DFT results

Compound  Space group  Case  Functional  Remark  Result
orthorhombic BiSbTe3  Pmn2_1, No. 31  -  r2SCAN+D3(BJ)  -  average electron effective mass 0.23 mₑ
trigonal Rh3NiGa2  P-3m1, No. 164  -  HISS  -  near-Fermi-level density of states (DOS, window half-width ≈ 0.2 eV) 0.161 states/eV per atom; spin polarization around the Fermi energy -17.92 %; Hill shear modulus 108.5 GPa; Young's modulus E in the Hill approximation 279.3 GPa; elastic stiffness c11 368.1 GPa; elastic stiffness c12 145.0 GPa
Ga4B2As3Sb3  P3m1  +1.5% biaxial strain in the (0001) plane, other dimensions held  MACE-MPA-0 (machine-learned potential)  -  lowest Γ-point phonon frequency excluding acoustic modes (imaginary reported as negative) 29.19 1/cm
tetragonal SrAuGe3  I4mm, No. 107  -  r2SCAN meta-GGA  -  atomic volume 21.7 Å³ per atom
orthorhombic CdPbGeO4  Pmc2_1, No. 26  -  HSE06 hybrid DFT  doubtful  calculated VBM–CBM gap 0.34 eV
AgAuN4Te2  P-1  +1.5% uniaxial strain along [010]  optB88-vdW  -  calculated VBM–CBM gap 0.43 eV
triclinic Li2HgCl3I  P1, No. 1  -  PET-OMat-S (machine-learned potential)  -  E_form -1.33 eV atom⁻¹
rhombohedral Mg2Pb2SnS5  R3m, No. 160  +2.4% [0001] uniaxial strain  HISS  -  calculated VBM–CBM gap 0.74 eV